DFT results

ZnSnO₃ (R32, rhombohedral), (0001)-plane biaxial strain: -3.6%
functional: DFT-PBE
out-of-plane strain ε_⊥ for the (0001) orientation: 3.139 %

β-GaS (P6₃/mmc, hexagonal), (0001)-plane biaxial strain: +3%
functional: PBE+D3(BJ)
out-of-plane strain ε_⊥ for the (0001) orientation: -1.590 %

ordered W₀.₅Mo₀.₅B₂ (P-3m1, trigonal), (0001)-plane biaxial strain: +2.4%
functional: DFT-PBEsol
out-of-plane strain ε_⊥ for the (0001) orientation: -1.133 %

MgB2ZrO6 (R-3), -1.5% biaxial strain in the (0001) plane
functional: DFT-PBEsol
out-of-plane strain ε_⊥ for the (0001) orientation: 1.411 %

In₄GaAlAs₆ (P3m1, trigonal), (0001)-plane biaxial strain: +1.6%
functional: DFT (LDA)
out-of-plane strain ε_⊥ for the (0001) orientation: -1.000 %

Ti₃Nb₃Al₂C₄ (P-3m1, trigonal), (0001)-plane biaxial strain: +3%
functional: DFT-PBEsol
out-of-plane strain ε_⊥ for the (0001) orientation: -2.262 %

ordered AlAs₀.₅Sb₀.₅ (R3m, rhombohedral), (0001)-plane biaxial strain: +0.5%
functional: DFT-PBEsol
out-of-plane strain ε_⊥ for the (0001) orientation: -0.275 %

SrTiNi₂Bi₂ (R3m, rhombohedral), (0001)-plane biaxial strain: +1.6%
functional: DFT-PBEsol
out-of-plane strain ε_⊥ for the (0001) orientation: -1.645 %

NbWSe₄ (P-6m2, hexagonal), (0001)-plane biaxial strain: -2.4%
functional: PBE+D3(BJ)
out-of-plane strain ε_⊥ for the (0001) orientation: 0.875 %

InGaPAs (R3m), +2% biaxial strain in the (0001) plane
functional: DFT-PBE
out-of-plane strain ε_⊥ for the (0001) orientation: -0.932 %

In₃Ga₄P₇ (R3m, rhombohedral), (0001)-plane biaxial strain: -1.5%
functional: DFT-PBEsol
out-of-plane strain ε_⊥ for the (0001) orientation: 0.793 %

Hf₂Ti₃CN₄ (R3m, rhombohedral), (0001)-plane biaxial strain: -1%
functional: DFT-PBE
out-of-plane strain ε_⊥ for the (0001) orientation: 0.726 %

hexagonal InGaO3 (P63/mmc), +1% biaxial strain in the (0001) plane
functional: DFT-PBEsol
out-of-plane strain ε_⊥ for the (0001) orientation: -0.971 %

Mg₂Zn₂S₃Se (P3m1, trigonal), (0001)-plane biaxial strain: +0.8%
functional: DFT-PBEsol
out-of-plane strain ε_⊥ for the (0001) orientation: -0.636 %

wurtzite LiI, (0001)-plane biaxial strain: +2.4%
functional: DFT-PBE
out-of-plane strain ε_⊥ for the (0001) orientation: -2.097 %

wurtzite BP (P63mc), +0.5% biaxial strain in the (0001) plane
functional: DFT-r2SCAN
out-of-plane strain ε_⊥ for the (0001) orientation: -0.039 %